Calculations on LaCu2P2 (Fmmm) with mBEEF yield a density of states within about 0.4 eV of the Fermi energy of 0.363 states/eV per atom.

Calculations on HfNb2C2 (C2/m) with r2SCAN+rVV10+SOC yield a density of states within about 0.4 eV of the Fermi energy of 0.312 states/eV per atom.

Calculations on CeGa2 (P6/mmm) with HSE06 (remark: doubtful: the cells may be in different spin or electronic states, so their differences needn't come from the stated change) yield a density of states within about 0.4 eV of the Fermi energy of 0.437 states/eV per atom, a spin polarisation near the Fermi level of 0.86 % and a largest local magnetic moment (spin contribution) of 0.971 Bohr magnetons.

Calculations on substitutional manganese on the titanium site (site 2 of 2) in Ti8GaC4 (C2/m) (1 in 16) with r2SCAN+rVV10 yield a density of states within about 0.4 eV of the Fermi energy of 0.571 states/eV per atom.

With PBEsol, we obtain for a neutral phosphorus interstitial in SrPd3P (C2/m) (30-atom cell) a density of states within about 0.4 eV of the Fermi energy of 0.354 states/eV per atom.

Calculations on Ga substituting for Nb in Nb3Te (Pm-3n) (1 in 24) with PBEsol yield a density of states within about 0.4 eV of the Fermi energy of 0.581 states/eV per atom.

With r2SCAN, we obtain for LuSc3CS3 (Amm2) a density of states within about 0.4 eV of the Fermi energy of 0.304 states/eV per atom and a mixing enthalpy with respect to Cmmm Sc4CS3 and Cmmm Lu4CS3 of -2.718 meV/atom.

Calculations on BaSnZnSb2 (Cc) with EV93 yield a density of states within about 0.4 eV of the Fermi energy of 0.136 states/eV per atom.

Calculations on substitutional scandium on the silver site in L12 Pt3Ag (1 in 8) with r2SCAN yield a density of states within about 0.4 eV of the Fermi energy of 0.786 states/eV per atom.

Calculations on Ca8Pt16Al11GaSi4 (Imm2) with MS-B86bl yield a density of states within about 0.4 eV of the Fermi energy of 0.457 states/eV per atom.

With AM05, we obtain for a neutral niobium vacancy defect (site 2 of 5) in Nb14MoRh (P4/mmm) (32-atom cell) a density of states within about 0.4 eV of the Fermi energy of 1.001 states/eV per atom.

With PBEsol, we obtain for substitutional gallium on the nickel site in inverse spinel NFO (Imma) (1 in 4) (remark: doubtful: the moment doesn't fit the electron count, so bands are partly filled on this k-mesh) a density of states within about 0.4 eV of the Fermi energy of 0.631 states/eV per atom, a spin polarisation near the Fermi level of -75.99 %, a total magnetization of the cell of 20.79 Bohr magnetons and a largest local magnetic moment (spin contribution) of 3.362 Bohr magnetons.

Calculations on a neutral Hf interstitial in HfTe (P-6m2) (36-atom cell) with HSE06 yield a density of states within about 0.4 eV of the Fermi energy of 0.245 states/eV per atom.

Calculations on TaNbW2Co8 (P3m1) with PBEsol yield a density of states within about 0.4 eV of the Fermi energy of 1.473 states/eV per atom.

Calculations on substitutional hafnium on the zirconium site in ZrTa2NbN4 (P4mm) (1 in 4) with HSE06 yield a density of states within about 0.4 eV of the Fermi energy of 0.309 states/eV per atom.

Calculations on a neutral Nb-on-Co antisite (next to 1 Co, 4 Nb and 7 Ru) in Nb3Ru5Co2Ag2 (Pm) (24-atom cell) with PBEsol yield a density of states within about 0.4 eV of the Fermi energy of 0.846 states/eV per atom, a total magnetization of the cell of 0.000 Bohr magnetons and a largest local magnetic moment (spin contribution) of 0.000 Bohr magnetons.

Calculations on a substitutional bismuth impurity (11-fold site) in titanium (Ti) (P6/mmm) (1 in 36) with HSE06 yield a density of states within about 0.4 eV of the Fermi energy of 0.671 states/eV per atom.

Calculations on La2ScPd4Si3 (P-4m2) with PBEsol yield a density of states within about 0.4 eV of the Fermi energy of 0.648 states/eV per atom.

Calculations on substitutional lead on the magnesium site (next to 8 Pt and 4 Zn) in Mg3Pt4Zn (C2/m) (1 in 12) with BEEF-vdW (remark: doubtful) yield a density of states within about 0.4 eV of the Fermi energy of 0.248 states/eV per atom.

Calculations on LaPtNiAl (R3m) with r2SCAN+SOC yield a density of states within about 0.4 eV of the Fermi energy of 0.554 states/eV per atom.

With r2SCAN, we obtain for a neutral Zr vacancy in ScHf2ZrN4 (P2/m) (32-atom cell) a density of states within about 0.4 eV of the Fermi energy of 0.227 states/eV per atom.

With LDA (VWN), we obtain for CrIr3 (P63/mmc) a density of states within about 0.4 eV of the Fermi energy of 0.874 states/eV per atom, a spin polarisation near the Fermi level of 12.35 % and a largest local magnetic moment (spin contribution) of 0.448 Bohr magnetons.

Calculations on perovskite lanthanum titanium trioxide (Pnma) with PBEsol yield a density of states within about 0.4 eV of the Fermi energy of 0.444 states/eV per atom.

Calculations on neutral gold on the nickel site in ScNi4Au (F-43m) (24-atom cell) with PBEsol yield a density of states within about 0.4 eV of the Fermi energy of 0.991 states/eV per atom.

Calculations on TaMoS3Te (P2/m) with LDA yield a density of states within about 0.4 eV of the Fermi energy of 0.488 states/eV per atom.

With PBEsol, we obtain for substitutional lead on the magnesium site (7-fold site) in Mg4PdZn2 (R-3m) (1 in 16) a density of states within about 0.4 eV of the Fermi energy of 0.332 states/eV per atom.

Calculations on TaVSi2As2 (P4mm) with r2SCAN yield a density of states within about 0.4 eV of the Fermi energy of 0.247 states/eV per atom.

With HSE06, we obtain for neutral indium on the cobalt site in InCoTiS3 (P21/m) (36-atom cell) (remark: doubtful: the average over energy may be far from the value at the Fermi level itself, and can even change the other way) a density of states within about 0.4 eV of the Fermi energy of 0.049 states/eV per atom and a spin polarisation near the Fermi level of -77.74 %.

With HSE12s, we obtain for Ba3YHf2O9 (P-3m1) (remark: doubtful: a missing or small moment may come from starting with too little spin, or none) a density of states within about 0.4 eV of the Fermi energy of 0.521 states/eV per atom.

Calculations on substitutional strontium on the barium site (6-fold site) in Ba8AuN2 (C2/m) (12.5% Sr) with optB88-vdW yield a density of states within about 0.4 eV of the Fermi energy of 0.885 states/eV per atom.

Calculations on Bi substituting for Ti (site 1 of 4) in Ti7NbN8 (R-3m) (3.57% Bi) with PBEsol yield a density of states within about 0.4 eV of the Fermi energy of 0.414 states/eV per atom.

Calculations on substitutional tungsten on the zirconium site in Sc3Zr3FeBi2 (P-62m) (11.1% W) with r2SCAN+rVV10 (remark: doubtful: the cells may differ in a second way, such as a distortion that only some of them made, so their differences needn't come from the stated change) yield a density of states within about 0.4 eV of the Fermi energy of 0.916 states/eV per atom.